GGA-PBE gives rhombohedral In4PAsSb2 (R3m) a volume of 32.2 Å³/atom.